Simulation summary

Compound & Space group & Method & Result \\
\hline
CaSnSiS4 & P21/m & HSE06 & theoretical least direct gap 2.72 eV; theoretical band gap with spin-orbit coupling 2.54 eV; theoretical least direct gap with spin-orbit coupling 2.69 eV \\
GdMo$_2$O$_8$Tl & P$\bar{3}$m1 & HSE06 & theoretical least direct gap 4.99 eV; theoretical band gap with spin-orbit coupling 4.95 eV \\
Bi$_2$O$_5$Ru & P2$_1$/c & r²SCAN & theoretical least direct gap 0.35 eV; theoretical band gap with spin-orbit coupling 0.26 eV \\
LaAl2AmO6 & Imm2 & HSE06 & theoretical least direct gap 3.11 eV \\